Formula; Symmetry; System; Functional; M_tot per cell [Bohr magnetons]; Largest local magnetic moment (spin contribution) [Bohr magnetons]
ordered AlP0.5As0.5; R3m, rhombohedral; substitutional germanium on the aluminum site (Ge_Al) (next to 1 As and 3 P), biaxially strained by -1.2% in the (0001) plane ({111} in cubic notation), substituted fraction 1/14; mBJ; 1; 0.154